Computed values

Calculations on hafnium incorporated on the titanium sublattice (site 1 of 3) in Al2Ti5C3 MAX phase (site fraction 1/20) with r2SCAN meta-GGA yield an electronic DOS in a window of about ±0.4 eV centered on the Fermi energy of 0.308 states/eV per atom.
With DFT (PBE), we obtain for nickel incorporated on the cobalt sublattice (site 1 of 3) in rhombohedral Pd2Co5 (space group #166) (20% Ni doping) an electronic DOS in a window of about ±0.4 eV centered on the Fermi energy of 1.160 states/eV per atom, a spin polarisation in the vicinity of the Fermi level of -68.76 %, a total spin moment per cell of 8.404 μB and a highest spin moment of any atom of 1.883 μB.
Calculations on zirconium incorporated on the tungsten sublattice in trigonal Mo2W (space group #164) (16.7% Zr doping) with BLYP yield an electronic DOS in a window of about ±0.4 eV centered on the Fermi energy of 0.565 states/eV per atom.
Calculations on trigonal Mo2WTaN4 (space group #156) with DFT (PBEsol) yield an electronic DOS in a window of about ±0.4 eV centered on the Fermi energy of 0.342 states/eV per atom.
Calculations on a neutral germanium vacancy defect (site 2 of 2) in trigonal GeSi2C2Sn (space group #156) (simulation box of 48 atoms) with PW91 yield an electronic DOS in a window of about ±0.4 eV centered on the Fermi energy of 0.085 states/eV per atom.
Calculations on hexagonal Ta3CrV2C6 (space group #174) with DFT-LDA yield an electronic DOS in a window of about ±0.4 eV centered on the Fermi energy of 0.507 states/eV per atom and an E_mix (ref. VTaC2 and CrTaC2, both P-6) of -17.21 meV per atom.
With DFT (PBE), we obtain for a neutral germanium interstitial in trigonal Si4Ge3Sn (space group #156) (simulation box of 32 atoms) an electronic DOS in a window of about ±0.4 eV centered on the Fermi energy of 0.151 states/eV per atom.
Calculations on Pt substituting for Rh in YRh2Si2 (space group I4/mmm) (1 in 10) with r2SCAN meta-GGA yield an electronic DOS in a window of about ±0.4 eV centered on the Fermi energy of 0.416 states/eV per atom.
With DFT-LDA, we obtain for a neutral Sn vacancy in SnSi2Ge3 (space group P3m1) (24-atom cell) an electronic DOS in a window of about ±0.4 eV centered on the Fermi energy of 0.248 states/eV per atom.
Calculations on filled skutterudite Ru4EuP12 with DFT-LDA (remark: doubtful) yield an electronic DOS in a window of about ±0.4 eV centered on the Fermi energy of 0.362 states/eV per atom and a spin polarisation in the vicinity of the Fermi level of 45.71 %.
Calculations on a neutral aluminum vacancy defect in MoSi2-type Au2Al (simulation box of 27 atoms) with DFT (PBEsol) yield an electronic DOS in a window of about ±0.4 eV centered on the Fermi energy of 0.286 states/eV per atom.
With revPBE, we obtain for substitutional platinum (site 2 of 2) in 4H-Ag (25% Pt doping) an electronic DOS in a window of about ±0.4 eV centered on the Fermi energy of 0.361 states/eV per atom.